{"compound": "RbKNa4H6 (rubidium potassium sodium hydride)", "space_group": "C2/m", "method": "r2SCAN meta-GGA", "static dielectric constant ε0": 9.6}